Simulation summary

unsupported (011) nanosheet comprising 8 cationic layers of orthorhombic Pca21-Hf0.5Zr0.5O2, polar axis c, Hf and Zr in alternate planes, with 5 H2O taken up on each face per 37 Å² cell by one-shot HSE06 on r2SCAN+rVV10 orbitals and geometries (remark: not checked against measurements; includes the effect of the field from its faces' net charge) => surface excess energy per unit area relative to the parent crystal and gaseous H2O at 0 K, averaged over both sides -0.425 J/m², E_form from bulk monoclinic P21/c and free molecular H2O at 0 K -58.2 meV per cation
carbon (Fd-3m), C vacancy, net spin 1 μB at charge +1 and 0 μB at charge 0 by DD-r2SCAN (remark: the spin is unsure; may be a broken-symmetry spin state; such values missed their lab check) => vertical emission energy for radiative capture of an electron by the defect in charge state +1 4.80 eV, vertical photoionisation energy for electron release from charge state 0 5.02 eV, vertical transition energy for radiative hole capture, initial charge state 0 0.57 eV, E_abs for hole photoemission to the valence band from q = +1 (vertical) 0.79 eV
gas-phase dissociative ionization e⁻ + InMe2(tBu) → InMe(tBu) + CH3⁺ + 2 e⁻ by r2SCAN-D4//ωB97X-D3(BJ) (remark: not checked against measurements) => Eth (thermochemical, 0 K) 12.47 eV
homogeneous gas-phase protolytic reaction between Ir(CH2CHCH2)(CO)3 and N2H4 producing Ir(NH2NH)(CO)3 and CH3CHCH2 by ωB97X-D3(BJ) => Δ‡S at 298 K and 1 bar (singlet PES, referenced to separated reactants) -171.0 J/(mol K), ΔZPVE from the separated reactants to the singlet TS -7.2 kJ/mol
isolated neutral C–Hg atom pair, lowest electronic state found, relative to the separate atoms by scalar-relativistic r2SCAN (remark: not checked against measurements) => E_int at R = 0.2 Å 7572.3 eV, E_int at R = 0.25 Å 4687.2 eV, E_int at R = 0.3 Å 3073.5 eV, E_int at R = 0.35 Å 2077.6 eV, E_int at R = 0.4 Å 1450.4 eV, E_int at R = 0.45 Å 1045.3 eV
gaseous CHFCl⁻, singlet, anion of: chlorofluoromethyl radical by ωB97X-D3(BJ) => zero-point energy correction 0.430 eV
gas-phase dissociative electron attachment e⁻ + SiCpCl2 → SiCl2⁻ + Cp by PBE0-D3(BJ)//ωB97X-D3(BJ) (remark: not checked against measurements) => Eth (thermochemical, 0 K) 0.11 eV
isolated neutral Al–Pt atom pair, lowest electronic state found, relative to the separate atoms by scalar-relativistic ωB97M-V (remark: not checked against measurements; lacks spin-orbit coupling, which matters here) => E_int at R = 1.5 Å 8.161 eV, E_int at R = 1.6 Å 3.365 eV, E_int at R = 1.8 Å -1.672 eV, E_int at R = 2 Å -3.491 eV
c-boron nitride, Ta-for-B substitution, neutral, 2 unpaired electrons, 1e20 defects/cm³, 300 K, relaxation-time approximation by HSE06 (partly with r2SCAN force constants) + T-matrix and Boltzmann transport (remark: the same calculation in r2SCAN missed its lab check; leaves out scattering by the defect's spin or reorientation; the force constants are rough) => frequency below which phonons carry 50% of the heat 12 THz, phonon mean free path (MFP) at which cumulative κ reaches 50% of the total 89 nm
loss of one Cl atom from adsorbed MoCl5 to the Mo(110) surface, leaving MoCl4* and Cl*, at a NH precoverage of 5.3 per nm², 1.12 nm² cell by r2SCAN+rVV10//rev-vdW-DF2 (remark: the same calculation in rev-vdW-DF2 missed its lab check on clean surfaces' barriers; the layer rearranges into a higher form than its reference, and a lower one may exist; further bonds break past the saddle) => transition-state energy referenced to the vapour-phase reactant -6.32 eV
MoSi2 (I4/mmm), Ni on Mo's site by DFT-PBEsol (remark: not checked against measurements) => relative formation energy of Ni (most stable site = 0) under extreme Mo-rich conditions, at which a native defect forms at no energy cost 4.23 eV, relative formation energy of Ni (most stable site = 0) under extreme Si-rich conditions, at which a native defect forms at no energy cost 0.00 eV, formation energy above that of the most favorable Ni site, for chemical potentials at the middle of their allowed range 0.00 eV
amorphous Al2O3 with 7.2×10¹⁴ OH/cm², reaction O-[C3H9Si]* + Mo(NtBu)2(NMe2)2 → O-Mo(NtBu)2(NMe2)* + [C3H9Si]NMe2 (Mo(NtBu)2(NMe2)2 = bis(tert-butylimido)bis(dimethylamido)molybdenum) at a full inhibitor layer of (dimethylamino)trimethylsilane (bound by SiMe3(NMe2) + H* → SiC3H9* + C2H7N; 2.7 per nm²), 1.11 nm² cell by rev-vdW-DF2//r2SCAN+rVV10 (remark: not checked against measurements; one patch of a glass that a learned potential made; the slab has a lower form) => transition-state energy referenced to the reactants at infinite separation 1.54 eV, energy change of reaction from isolated reactants to adsorbed products 0.73 eV, ΔE, separated reactants → separated products 0.86 eV